Task: estimate the PBEsol on HSE06 geometries result for Ti on Zr's site next to interstitial O in monoclinic ZrO2 [P21/c] (charge -1, spin 1/2, about C1 symmetry, nucleus: Zr with 7 O at 2.06 to 2.28 Å, 3.2 Å from the atom with the most spin) (remark: this charge is never the stable one; the sign means little, as η is near 1).
Answer: quadrupole coupling eQVzz/h of ⁹¹Zr -19.6 MHz

Q: What does PBEsol on HSE06 geometries give for a pair made of a Zr atom occupying an Al lattice site and a Sc atom occupying an Al lattice site in wurtzite aluminum nitride [P6_3mc] (charge -1, spin 1, about Cs symmetry, nucleus: Zr with 5 N at 2.09 to 2.71 Å, part of the defect and with the most spin) (remark: not checked against measurements)?
A: The quadrupole coupling eQVzz/h of ⁹¹Zr is -29.0 MHz.

Task: estimate the HSE06 result for Al on Zr's site next to interstitial H in HfZrO4 [Pc] (polar orthorhombic phase, Hf and Zr in alternate (001) planes, charge -1, spin 1/2, about C1 symmetry, nucleus: Zr with 7 O at 2.09 to 2.48 Å, with the most spin) (remark: not checked against measurements; this charge is never the stable one).
Answer: quadrupole coupling eQVzz/h of ⁹¹Zr 21.1 MHz and field-gradient asymmetry η 0.51

Q: What does PBEsol on HSE06 geometries give for a pair made of a N atom occupying an O lattice site and a La atom occupying a Zr lattice site in zircon-type ZrSiO4 (charge +1, spin 1/2, about C1 symmetry, nucleus: Zr with 8 O at 2.08 to 2.33 Å, 4.25 Å from the atom with the most spin) (remark: a lower, rearranged state exists)?
A: The quadrupole coupling eQVzz/h of ⁹¹Zr is -30.6 MHz and the net spin on the atom (in its Voronoi cell) is 0.007 electrons.

Q: What does DD-PBE0 on HSE06 geometries give for Lu on Hf's site next to Zr on Hf's site in monoclinic HfO2 [P21/c] (charge 0, spin 1/2, about C1 symmetry, nucleus: Zr with 7 O at 2.01 to 2.27 Å, part of the defect, 3.8 Å from the atom with the most spin)?
A: The quadrupole coupling eQVzz/h of ⁹¹Zr is -24.5 MHz and the net spin on the atom (in its Voronoi cell) is -0.001 electrons.